- monoclinic CaCdAs (space group C2/m): DFT (PBEsol) incompressibility 50 GPa
- MnFe2PdNi2 (space group Pmmm): SevenNet-l3i5 (machine-learned potential) (remark: not the ground state) incompressibility 186 GPa
- hexagonal TiIn3C3 (space group P63/mmc), on the lattice of ScIn3C3: DFT (PBEsol) incompressibility 106 GPa
- Ti8PdAuZn2 (space group I4/mmm): PET-OMAD-S (machine-learned potential) incompressibility 121 GPa
- orthorhombic CaNiSi2 (space group Cmmm): r2SCAN meta-GGA incompressibility 102 GPa
- hexagonal CaHOBr (space group P63mc): MACE-MPA-0 (machine-learned potential) incompressibility 45 GPa
- monoclinic MgRh6Ni (space group C2/m): PET-OMat-S (machine-learned potential) incompressibility 198 GPa
- monoclinic C6F6 (space group P21/c): PET-MAD-S 1.6+D3(BJ) (machine-learned potential) incompressibility 9 GPa